Calculated properties

r2SCAN predicts that a Zn atom (bonded to 4 O at 1.94 to 2.12 Å) in amorphous InGaZnO4 (cooled at 3 K/ps) (defect-free, quenched sample 1) (remark: such values missed their lab check; a learned potential made the glass) has a ⁶⁷Zn quadrupole coupling constant (C_Q) of 15.9 MHz and a quadrupolar asymmetry of 0.48.